DFT results

Compound; Symmetry; Functional; Result
BaSc2O4; Pnma; r2SCAN; "average Bader volume of Ba 20.6 Å^3; average Bader volume of Sc 8.7 Å^3; average Bader volume of O 13.9 Å^3"
orthorhombic LiYHfS₄; Imma, no. 74; r2SCAN+SOC; "depth of the split-off band below the valence-band maximum 0.12 eV; spin-splitting energy ΔE (VB) 0.00 meV; k-linear spin-splitting coefficient of the valence band 0.00 eV Å; conduction band spin-splitting energy 0.00 meV; coefficient α of the linear-in-k spin splitting in the conduction band 0.00 eV Å"
rhombohedral NaPmIn₂I₆; R3, no. 146; r2SCAN+rVV10; "hole effective mass mh* in the (001) plane 1.6 mₑ; mh* (∥ c) 10 mₑ"
hexagonal BaNb₄O₁₁; P6₃22, no. 182; r2SCAN; me* 2.90 mₑ
tetragonal NiCoGeO₄; P4₁22, no. 91; r2SCAN+U; magnetic moment per atom 0.0 μB/atom
Pd4InSb12; Im-3; r2SCAN+rVV10; "reflectance at a wavelength of 450 nm 60 %; reflectance at a wavelength of 550 nm 56 %; reflectance at a wavelength of 633 nm 58 %; reflectance at a wavelength of 650 nm 59 %"
Cs2SF6; P-3m1; r2SCAN; formation energy from the elements -2.2 eV/atom
orthorhombic NdAuAl; Pnma, no. 62; r2SCAN; K0 89 GPa